Computed values

NiPtP (space group Pmn21) by r2SCAN -> L* (CIELAB colour) 76, redness (a*) 2, color parameter b* 0.00, colour coordinate C* (CIELAB) 2
BaIr2B2 (space group Fddd) by r2SCAN -> resistivity × MFP, worst axis 39.8 ×10⁻¹⁶ Ω m²
WNi2Ir2 (space group C2/m) by r2SCAN -> net magnetic moment μ 0.14 Bohr magnetons per atom
Ba4Sr2Ca5 (space group Pbam) by r2SCAN -> N(E_F) 0.84 per eV per atom
NiFeO3 (space group R3) by r2SCAN+U -> hole eff. mass (ab plane) 4.1 m0, m_h* along c 3.6 m0
L21 ScCu2Al by r2SCAN -> intraband plasma frequency 5.24 eV, rms band velocity at the Fermi level 6.58 ×10⁵ m/s, electrical resistivity times electron MFP 12.3 ×10⁻¹⁶ Ω m²
Ti2FePt9 (space group P4/mmm) by r2SCAN -> mean net atomic charge of Ti from Bader analysis 1.70 e, mean net atomic charge of Fe from Bader analysis 1.04 e, mean net atomic charge of Pt from Bader analysis -0.49 e
La2AgInSe5 (space group Pnma) by r2SCAN+rVV10 -> indium 5s band centre (filled states only, valence band top at zero) -5.83 eV, number of electrons in occupied 5p states per In atom 1.6, number of electrons in occupied 4p states per Se atom 4.6, selenium 4p band centre (filled states only, valence band top at zero) -2.30 eV